Compound; System; Functional; Remark; Result
a-In₂O₃; "O atom (bonded to 4 In; 4.00 Å from the defect) at an O vacancy holding one H (charge +1; as H on metal; the missing O was bonded to 3 In; nearest metals In at 1.6 Å, In at 2.2 Å, In at 2.4 Å, In at 3.1 Å and In at 3.8 Å)"; LAK on r2SCAN geometries; "such values missed their lab check; a learned potential made the glass; includes a lasting rearrangement of the glass"; quadrupole coupling C_Q of ¹⁷O -1.94 MHz
a-Ga₂O₃; "O atom (bonded to 3 Ga; to 2 Ga without the defect; 3.43 Å from the defect) at an O vacancy (charge 0; the missing O was bonded to 3 Ga; nearest metals Ga at 1.3 Å, Ga at 1.7 Å, Ga at 2.4 Å, Ga at 3.3 Å and Ga at 3.7 Å)"; LAK on r2SCAN geometries; "such values missed their lab check; a learned potential made the glass"; quadrupole coupling C_Q of ¹⁷O 4.57 MHz
amorphous phase of In-Ga-Zn-O with 4:1:1 cation stoichiometry; "O atom (bonded to 2 In and 2 Zn; to 2 In, 1 Ga and 1 Zn without the defect; 2.80 Å from the defect) at an O vacancy holding one H (charge -1; as H on metal; the missing O was bonded to 2 In, 1 Ga and 1 Zn; nearest metals Zn at 1.8 Å, In at 1.8 Å, Zn at 2.5 Å, In at 2.7 Å and In at 3.5 Å)"; LAK on r2SCAN geometries; "such values missed their lab check; a learned potential made the glass; it may ionize in a larger cell; metals trap two of the electrons, and in HSE06 such forms are almost never as stable as charge +1"; quadrupole coupling C_Q of ¹⁷O 2.80 MHz
amorphous phase of In-Ga-Zn-O with 1:2:1 cation stoichiometry; O atom (bonded to 1 In, 1 Ga and 2 Zn at 1.90 to 2.21 Å), pristine, quenched model 4; LAK on r2SCAN geometries; "such values missed their lab check; a learned potential made the glass"; quadrupole coupling C_Q of ¹⁷O 2.45 MHz
amorphous phase of In-Ga-Zn-O with 2:1:2 cation stoichiometry; "O atom (bonded to 1 In, 1 Ga and 2 Zn; 3.68 Å from the defect) at an O vacancy holding one H (charge +1; as H on metal; the missing O was bonded to 2 Ga and 1 Zn; nearest metals Ga at 1.8 Å, Zn at 2.1 Å, Ga at 2.3 Å, Zn at 2.9 Å and In at 3.2 Å)"; LAK on r2SCAN geometries; "such values missed their lab check; a learned potential made the glass"; quadrupole coupling C_Q of ¹⁷O 3.20 MHz
amorphous phase of In-Ga-Zn-O with 1:3:2 cation stoichiometry; "O atom (bonded to 2 Ga and 1 Zn; 3.62 Å from the defect) at an O vacancy holding two H (charge +2; as one H on metal and a hydroxyl; the missing O was bonded to 2 Ga and 1 Zn; nearest metals Ga at 1.9 Å, Ga at 2.0 Å, Zn at 2.9 Å, Ga at 3.3 Å and Ga at 3.3 Å)"; LAK on r2SCAN geometries; "such values missed their lab check; a learned potential made the glass"; quadrupole coupling C_Q of ¹⁷O 5.54 MHz
amorphous InGaZnO4; "O atom (bonded to 1 In, 1 Ga and 2 Zn; 3.02 Å from the defect) at an O vacancy (charge 0; the missing O was bonded to 1 In and 3 Zn; nearest metals Zn at 1.7 Å, Zn at 1.9 Å, In at 2.0 Å, Zn at 2.5 Å and Ga at 3.5 Å)"; r²SCAN; "such values missed their lab check; a learned potential made the glass; it may ionize in a larger cell; the sign means little, as η is near 1"; "quadrupole coupling C_Q of ¹⁷O 3.60 MHz; field-gradient asymmetry η 0.99"
amorphous In-Ga-O with In:Ga = 1:1; "O atom (bonded to 3 In; 2.72 Å from the defect) at interstitial H (charge +1; as a hydroxyl; nearest metals Ga at 2.4 Å, In at 2.7 Å, Ga at 3.0 Å, Ga at 3.0 Å and In at 3.1 Å)"; r²SCAN; "such values missed their lab check; a learned potential made the glass"; "quadrupole coupling C_Q of ¹⁷O 3.22 MHz; field-gradient asymmetry η 0.69"
amorphous In-Zn-O with In:Zn = 1:3; "O atom (bonded to 4 Zn; 3.54 Å from the defect) at an O vacancy holding one H (charge +1; as H on metal; the missing O was bonded to 1 In and 3 Zn; nearest metals In at 1.9 Å, Zn at 2.0 Å, Zn at 2.0 Å, Zn at 2.3 Å and Zn at 3.4 Å)"; HSE06 on r2SCAN geometries; "such values missed their lab check; a learned potential made the glass; includes a lasting rearrangement of the glass; the sign means little, as η is near 1"; quadrupole coupling C_Q of ¹⁷O 3.43 MHz
amorphous In-Zn-O with In:Zn = 1:2; O atom (bonded to 2 In and 1 Zn at 1.90 to 2.14 Å), pristine, quenched model 2; r²SCAN; "such values missed their lab check; a learned potential made the glass"; "quadrupole coupling C_Q of ¹⁷O 4.08 MHz; field-gradient asymmetry η 0.38"
amorphous In-Ga-Zn oxide (In:Ga:Zn = 3:1:1); "O atom (bonded to 1 In, 1 Ga and 1 Zn; 3.21 Å from the defect) at an O vacancy holding one H (charge -1; as H on metal; the missing O was bonded to 2 In and 2 Zn; nearest metals Zn at 2.0 Å, In at 2.3 Å, In at 2.4 Å, Ga at 2.5 Å and Zn at 2.6 Å)"; r²SCAN; "such values missed their lab check; a learned potential made the glass; it may ionize in a larger cell; metals trap two of the electrons, and in HSE06 such forms are almost never as stable as charge +1"; "quadrupole coupling C_Q of ¹⁷O 4.64 MHz; field-gradient asymmetry η 0.67"
amorphous phase of In-Ga-Zn-O with 5:1:6 cation stoichiometry; "O atom (bonded to 1 In, 1 Ga and 1 Zn; 2.92 Å from the defect) at an O vacancy holding two H (charge 0; as two H on metals; the missing O was bonded to 2 In and 1 Ga; nearest metals Ga at 1.8 Å, In at 2.1 Å, Zn at 3.0 Å, In at 3.2 Å and Zn at 3.4 Å)"; HSE06 on r2SCAN geometries; "such values missed their lab check; a learned potential made the glass; includes a lasting rearrangement of the glass"; quadrupole coupling C_Q of ¹⁷O 4.93 MHz